DFT results

According to DFT (r2SCAN), an O atom (bonded to 1 In and 3 Zn; 3.28 Å from the defect) at an O vacancy (charge +2; the missing O was bonded to 3 Zn; nearest metals Zn at 2.1 Å, Zn at 2.2 Å, Zn at 2.8 Å, Zn at 2.8 Å and Zn at 3.2 Å) in amorphous InZnO_x (In/Zn = 1/2) (remark: such values missed their lab check; a learned potential made the glass) has a C_Q(¹⁷O) of 1.51 MHz and an EFG tensor asymmetry of 0.58.

According to RPBE, CdSe (No. 186) (wurtzite, (0001)[21̄1̄0] shear, all other stress components relaxed) has a shear stress (true) at 1.4% applied shear strain of 0.18 GPa, a shear stress (true) at 3.5% applied shear strain of 0.44 GPa, a shear stress (true) at 7% applied shear strain of 0.87 GPa, a shear stress (true) at 10.5% applied shear strain of 1.27 GPa, a shear stress (true) at 14% applied shear strain of 1.64 GPa and a shear stress (true) at 17.5% applied shear strain of 1.96 GPa.

At the HSE06 ΔSCF on r²SCAN+rVV10 geometries level, a C atom (in C2H6N; bonded to 3 H and N; one of 2 alike) of the adsorbed product of the step Sn(NMe2)4 → Sn(NMe2)3* + NMe2* on clean m-HfO₂(1̄11) (areal coverage of 0.76 per square nanometer) (remark: not checked against measurements; the product may have lower forms) shows a C 1s core-level shift relative to C bonded to 3 H and N in gas-phase Sn(NMe2)4 of -1.01 eV.

According to hybrid DFT (HSE06), the Y_{Al}-V_{N} associate in wurtzite AlN (No. 186) (charge +2, spin 1/2, about Cs symmetry, nucleus: Al with 4 N at 1.82 to 2.22 Å, 3.82 Å from the atom with the most spin) (remark: the isotropic part lacks core polarization) has a smallest-magnitude principal component of A(²⁷Al) of -3.62 MHz, a principal ²⁷Al hyperfine coupling of second-largest magnitude of -8.39 MHz and a principal ²⁷Al hyperfine coupling of largest magnitude of -8.42 MHz.

According to r²SCAN ΔSCF, a Ga atom (with a share of the trapped electrons; neighbours O at 1.89, 1.91 and 2.04 Å; nearest metal Zn at 2.62 Å; 1.51 Å from the defect) at an O vacancy (charge 0; the missing O was bonded to 2 Ga and 1 Zn; nearest metals Ga at 1.5 Å, Zn at 1.8 Å, In at 2.5 Å, Ga at 3.0 Å and Zn at 3.2 Å) in a-In–Ga–Zn–O with cation ratio In:Ga:Zn = 2:3:1 (remark: not checked against measurements; a learned potential made the glass) has a Ga 2p BE shift vs. mean Ga BE of the defect-free film of -0.72 eV.

At the r²SCAN+rVV10 level, the reaction Al-O + HF → Al-F + H-O of one molecule with one Al-O bond in amorphous LaAlO3 (at one 1.78 Å bond picked for a low transition state, with the attacked Al bonded to 4 O, and the leaving O to 3 Al and 1 La at angles of 91°, 92° and 175° to the bond) (remark: a learned potential made the glass; other bonds change too; the molecule falls apart with no barrier; the attacked bond doesn't fully break) shows a ZPE correction to the reaction energy (from the gas-phase molecule and pristine glass) of 0.12 eV.

At the r²SCAN+rVV10//rev-vdW-DF2 level, the reaction MoH2Cp2* + O* → MoH2(Cp)* + cyclo[CH(O)CHCHCHCH]* on Mo(110) precovered with 6.8 O per nm² (simulation cell of 1.75 nm² in the surface plane) (remark: the same calculation in rev-vdW-DF2 missed its lab check on clean surfaces' barriers; an adsorbate's ring lies on the surface, and has nearly left its metal; the barrier may be far too high, as the path may not begin at the reactant's lowest pose; the barrier may be too low, as DFT didn't follow the whole path; DFT didn't follow the whole path) shows an ETS − EIS, with the reactants adsorbed separately as the initial state of 1.83 eV.

At the DFT (r2SCAN) level, C on O's site next to Si on Al's site in α-Al2O3 (R-3c) (charge 0, C1 symmetry, local vibrational mode: the only one, mainly a stretch of Si-C) (remark: its lab check passed, but had no case like this) shows a harmonic frequency of 1007 cm-1, a harmonic frequency with the defect's ²⁸Si replaced by ³⁰Si of 1002 cm-1 and an ω_harm (¹²C → ¹³C at the defect's C) of 976 cm-1.